formula & case & method & remark & absolute IR intensity A per cell (E-field perpendicular to the surface) [km/mol] \\
\hline
Si(100)-(2×1), with one H on each dimer atom & band of the antisymmetric deformation of CH3 bonded to N (mixed with the antisymmetric deformation of CH3 bonded to C; the lower in wavenumber of 2 such; one mode per cell) at the reacting site after the step Si-H* + Hf(NEtMe)4 → Si-NEtMe* + HfH(NEtMe)3, 1.2 nm² cell & DFT-PBEsol & not checked against measurements; the product may have lower forms & 0.9 \\